Simulation summary

[hybrid DFT (HSE06)] 3C-carborundum in F-43m, Mn_i defect (remark: a lower state may be missing; less sure for a partly filled d or f shell; this method missed its lab check): transition level ε(2+/+) measured from the VBM = 1.43 eV, transition level ε(2+/+) measured down from the CBM = 0.80 eV
[hybrid DFT (HSE06)] beta-trisilicon tetranitride, Au_i defect, total spin moment of 0 μB in the +1 charge state and 1 μB in the 0 charge state: transition level ε(+/0) measured from the VBM = 3.30 eV, donor ionization energy (+/0) = 2.47 eV